At the r²SCAN level, TaSr₂N₃ (#15) shows a D_calc of 6.20 g/cm³, an E_compound − E_competing phases of -156 meV per atom and a cohesive energy (E_coh) of 5.68 eV/atom.